amorphous form of InGaZnO4, O atom (bonded to 1 Ga and 2 Zn; 3.20 Å from the defect) at an O vacancy (charge 0; the missing O was bonded to 2 Ga and 2 Zn; nearest metals Ga at 1.4 Å, Zn at 1.6 Å, Zn at 2.3 Å, Ga at 2.4 Å and Zn at 3.5 Å) by r²SCAN (remark: such values missed their lab check; a learned potential made the glass) → ¹⁷O quadrupolar coupling constant C_Q 5.27 MHz, asymmetry parameter of the nuclear quadrupole interaction 0.41